Calculated properties

| Formula | Symmetry | Case | Theory | Remark | Result | experimental value |
|---|---|---|---|---|---|---|
| wurtzite ZnTe | P63mc | (11-20) surface, 6.4 Å film | BLYP | doubtful: it includes the strain energy of another functional's geometry | specific surface energy 0.13 J m-2 | ZnTe (F-43m): surface energy 0.56 J/m² ((110) face, fracture energy, fracture experiments) |
| MoTe2 | - | neutral Te vacancy in a sheet, 36-atom cell, Te-rich | DFT-PBEsol | doubtful: it includes the strain energy of another functional's geometry | formation energy 2.78 eV | - |